Simulation summary

DFT (LDA) run on Cd₂SSe (R3̄m) finished: mean density of states in a window of roughly ±0.2 eV centred on EF = 0.282 states/eV per atom, avg. Fermi velocity vF = 3.207 10⁵ m/s
DFT (r2SCAN) run on manganese aluminum oxide spinel (Fd3̄m) finished: net magnetic moment μ = 0.00 μ_B/atom
SevenNet-0 (machine-learned potential) run on CuCoGe₂ (Pmn2₁), under biaxial strain of -1% in the (100) plane finished: ΔE vs. the undeformed cell = 0.412 meV atom⁻¹, ⟨σ∥⟩ (tension positive) = -0.452 GPa
DFT (LDA) run on Ge3S2Se4 (P3m1) finished: calculated VBM–CBM gap = 0.00 eV
DFT (PBEsol) run on HfGeO4 (I41/a), +4.5% shear strain between [100] and [001] (remark: doubtful: the result may have an error that comes from the set-up or the analysis) finished: conduction-band effective mass = 0.74 m₀
DFT (r2SCAN) run on TaNbVN3 (P-6m2), P-6m2 order with 14% unlike pairs finished: volume = 10.1 A^3/atom
PET-MAD-S 1.6 (machine-learned potential) run on WCs₄SeO₆ (P3) finished: bulk elastic modulus = 23 GPa
rev-vdW-DF2 run on ZrWS2 (Pmm2), -3% uniaxial strain along [010], other dimensions held finished: calculated VBM–CBM gap = 0.00 eV